## Ba3ScHf2O9 (space group P-3m1), Nb substituting for Hf, 1 in 4
DFT (r2SCAN) results
ΔE$_{sub}$: -0.62 eV

## HgZn$_7$SeTe$_7$ (space group Pm), Bi$_\text{Te}$ (site 3 of 7), site fraction 1/14
SevenNet-0 (machine-learned potential) results
ΔE$_{sub}$: 0.99 eV

## Pd2In3 (space group P-3m1), As substituting for In (6-fold site), 1 in 18
SevenNet-0 (machine-learned potential) results
ΔE$_{sub}$: 0.58 eV

## CsH$_2$I (space group Pmmn), Te$_\text{I}$, site fraction 1/8
PBEsol+D3(BJ) results
remark: doubtful: it includes the strain energy of another functional's geometry
ΔE$_{sub}$: 3.18 eV

## Pt$_4$AgTe$_8$ (space group I$\bar{4}$m2), Se$_\text{Te}$ (4-fold site), site fraction 1/16
LAK results
remark: doubtful: it includes the strain energy of another functional's geometry
ΔE$_{sub}$: -0.02 eV

## Pb$_7$S$_2$Te$_5$ (space group P$\bar{1}$), Ge$_\text{Pb}$ (next to 3 S and 3 Te), site fraction 1/14
hybrid DFT (HSE06) results
remark: doubtful: the cells may differ in a second way, such as a distortion that only some of them made, so their differences needn't come from the stated change
ΔE$_{sub}$: 0.97 eV

## In$_2$Al$_2$PSb$_3$ (space group P1), Si$_\text{Sb}$ (site 1 of 3), site fraction 1/12
SevenNet-l3i5 (machine-learned potential) results
ΔE$_{sub}$: 0.91 eV

## CdGeP$_2$ chalcopyrite, Si$_\text{Cd}$, site fraction 1/10
DFT (r2SCAN) results
ΔE$_{sub}$: 2.17 eV

## α-TiAu, W$_\text{Au}$, site fraction 1/16
optB88-vdW results
remark: doubtful: it includes the strain energy of another functional's geometry
ΔE$_{sub}$: 2.26 eV

## VPd$_3$ (space group Pm$\bar{3}$m), In$_\text{V}$, site fraction 1/8
hybrid DFT (HSE06) results
remark: doubtful: it includes the strain energy of another functional's geometry
ΔE$_{sub}$: -1.34 eV

## Zr$_2$VSe$_6$, Br$_\text{Se}$ in a sheet, site fraction 1/24
DFT (PBEsol) results
ΔE$_{sub}$: -0.84 eV

## hexagonal Sb2Te (space group P-3m1), P substituting for Te (6-fold site), 1 in 12
r2SCAN+rVV10 results
remark: doubtful: it includes the strain energy of another functional's geometry
ΔE$_{sub}$: 0.70 eV